- Mo2N (R-3m): MACE-MPA-0 (machine-learned potential) (remark: without LO-TO splitting) highest zone-center phonon frequency 497 cm⁻¹
- Bi2PbZn (I-42d), on the lattice of ZnSnBi2: HSE06 hybrid DFT (remark: without LO-TO splitting) highest zone-center phonon frequency 178 cm⁻¹